First-principles data

Within MGGAC, MnPdNiGa (No. 119) is found to have a density of states N(E) averaged over approximately E_F ± 0.2 eV of 0.371 states/eV per atom, a ⟨v_F⟩ of 6.952 10⁵ m/s, a degree of spin polarisation around E_F of -1.21 % and a largest local magnetic moment (spin contribution) of 3.962 μB.

Within HSE06, a (101) slab of Mg2PdSn2 (No. 141) (film thickness 9.1 Å) is found to have a density of states N(E) averaged over approximately E_F ± 0.2 eV of 0.167 states/eV per atom.

Within PBEsol, a (100) slab of Fe2Co3Ni2 (No. 12) (film thickness 7.7 Å) is found to have a density of states N(E) averaged over approximately E_F ± 0.2 eV of 0.997 states/eV per atom, a degree of spin polarisation around E_F of -66.55 % and a largest local magnetic moment (spin contribution) of 2.981 μB.

Within mBEEF, SrIrCuZn (No. 160) is found to have a density of states N(E) averaged over approximately E_F ± 0.2 eV of 0.418 states/eV per atom and a ⟨v_F⟩ of 4.998 10⁵ m/s.

Within r2SCAN, a (11-20) slab of Nb4AlC2P (No. 187) (film thickness 6.4 Å) is found to have a density of states N(E) averaged over approximately E_F ± 0.2 eV of 0.598 states/eV per atom.

Within HISS, a (001) surface slab of Mg5In2Sn2 (slab thickness of about 12 Å, surface indexed in the ordered cell) (remark: doubtful) is found to have a density of states N(E) averaged over approximately E_F ± 0.2 eV of 0.310 states/eV per atom.

The (100) surface of HfTi3P2 (I4mm) (3.6 Å film) was studied in r2SCAN+SOC, where its density of states N(E) averaged over approximately E_F ± 0.2 eV equals 1.158 states/eV per atom.

A (100) slab of ScMnRuSi2 (No. 119) (film thickness 7.7 Å) was studied in PBEsol, where its density of states N(E) averaged over approximately E_F ± 0.2 eV equals 0.544 states/eV per atom, its degree of spin polarisation around E_F equals -26.35 % and its largest local magnetic moment (spin contribution) equals 3.164 μB.

A (010) slab of Ag3Zn3Ga2 (No. 12) (film thickness 8.5 Å) was studied in LDA (remark: doubtful), where its density of states N(E) averaged over approximately E_F ± 0.2 eV equals 0.243 states/eV per atom.

Within PBEsol, a (100) slab of CoAlGe (No. 129) (film thickness 5.8 Å) is found to have a density of states N(E) averaged over approximately E_F ± 0.2 eV of 0.841 states/eV per atom, a degree of spin polarisation around E_F of -15.29 % and a largest local magnetic moment (spin contribution) of 0.236 μB.

Within PBEsol, a (010) slab of Na2Cu2CrTe4 (No. 12) (film thickness 7.9 Å) is found to have a density of states N(E) averaged over approximately E_F ± 0.2 eV of 0.310 states/eV per atom, a degree of spin polarisation around E_F of 57.23 % and a largest local magnetic moment (spin contribution) of 3.031 μB.

Within r2SCAN+SOC, a (10-11) slab of PtAg (No. 166) (film thickness 9.6 Å) is found to have a density of states N(E) averaged over approximately E_F ± 0.2 eV of 0.674 states/eV per atom.

Within PBEsol, TaNi5 (No. 12) is found to have a density of states N(E) averaged over approximately E_F ± 0.2 eV of 0.802 states/eV per atom.

Within HSE06, a (100) slab of MoPd7 (No. 139) (film thickness 3.9 Å) is found to have a density of states N(E) averaged over approximately E_F ± 0.2 eV of 0.492 states/eV per atom.

A (110) slab of WRu2Zn (No. 123) (film thickness 4.3 Å) was studied in optB88-vdW, where its density of states N(E) averaged over approximately E_F ± 0.2 eV equals 0.996 states/eV per atom.

A (110) slab of Ta4Rh (No. 87) (film thickness 15.1 Å) was studied in r2SCAN+D3(BJ)-ATM, where its density of states N(E) averaged over approximately E_F ± 0.2 eV equals 0.961 states/eV per atom.

Within r2SCAN, a (11-20) slab of TaNiCu (No. 187) (film thickness 10.3 Å) is found to have a density of states N(E) averaged over approximately E_F ± 0.2 eV of 0.854 states/eV per atom.

A (001) slab of YGeBi (No. 63) (film thickness 8.3 Å) was studied in HSE06, where its density of states N(E) averaged over approximately E_F ± 0.2 eV equals 0.317 states/eV per atom.

Zr3Ag5 (P4/mmm) was studied in HSE06, where its density of states N(E) averaged over approximately E_F ± 0.2 eV equals 0.441 states/eV per atom.

Ta4C2SbAs (No. 187) was studied in r2SCAN+SOC, where its density of states N(E) averaged over approximately E_F ± 0.2 eV equals 0.392 states/eV per atom.

A (11-20) slab of Ir2CoZn (No. 160) (film thickness 8.1 Å) was studied in BEEF-vdW, where its density of states N(E) averaged over approximately E_F ± 0.2 eV equals 1.040 states/eV per atom, its degree of spin polarisation around E_F equals -23.58 % and its largest local magnetic moment (spin contribution) equals 1.835 μB.

A (100) slab of Pt5Sn (No. 12) (film thickness 12.5 Å) was studied in PBEsol, where its density of states N(E) averaged over approximately E_F ± 0.2 eV equals 0.944 states/eV per atom.

SrLaIr2Ge4 (Amm2) was studied in HSE06, where its density of states N(E) averaged over approximately E_F ± 0.2 eV equals 0.370 states/eV per atom.

Within r2SCAN, a (100) slab of TaNbC2 (No. 129) (film thickness 7.9 Å) is found to have a density of states N(E) averaged over approximately E_F ± 0.2 eV of 0.405 states/eV per atom.